At the hybrid DFT (HSE06) level, GaBF4 (Pbcn) shows a calculated smallest direct band-gap energy E$_{g}$,dir of 6.19 eV.